Calculated properties

[r²SCAN+U] BiCoF6 in P42/mcm: formation energy from the elements = -2.33 eV/atom
[r²SCAN+U] Co11O16 in C2/m: formation energy from the elements = -1.17 eV/atom